Simulation summary

With ωB97M-V/C-PCM//B3LYP-D4, we obtain for the aqueous reaction of water with the InP model cluster In(OH)₂(H₂O)-PH₂ that breaks the In–P bond (1 further explicit water, in pure water, hydrolysis) (remark: this method missed its lab check; the metal has fewer neighbors than in many solids, so may react far more easily than its film; the metal may hold too few waters; ωB97M-V's barriers on metals are below measured ones) a ΔG‡ at 25 °C (maximum rise in G from the reactants or any prior minimum) of 98.9 kJ mol⁻¹ and a log₁₀(k_TST/s⁻¹) per bond (pure H₂O, 25 °C) of -4.5.
With LC-ωPBE-D3(BJ)/SMD//B3LYP-D4, we obtain for the aqueous cleavage of the Si-C bond of Si(OH)3-CH2OH (a cluster model of a low-k film, as made or after a plasma) by water (+3 explicit H2O, pure H2O, associative) (remark: this method missed its lab check) a ΔG‡ at 25 °C (maximum rise in G from the reactants or any prior minimum) of 182.6 kJ mol⁻¹ and a log₁₀(k_TST/s⁻¹) per bond (pure H₂O, 25 °C) of -19.2.